Simulation summary

Q: What does r2SCAN give for KNbTeO6 (P312)?
A: The density is 4.12 g/cm³, the energy above competing phases is 60 meV/atom and the cohesive energy is 4.93 eV/atom.